Simulation summary

Ti5NbPt2 (space group P-4m2)
functional: DFT (r2SCAN)
DOS(E_F): 0.67 per eV per atom

ordered Ba0.5Sr0.5PtSn2 (space group Amm2)
functional: DFT (r2SCAN)
DOS(E_F): 0.36 per eV per atom

MnV3S6 (space group P6322)
functional: DFT (r2SCAN)
DOS(E_F): 0.36 per eV per atom

ordered Cs1.5Na0.5UTe3 (space group C2/m)
functional: r2SCAN+rVV10
DOS(E_F): 0.19 per eV per atom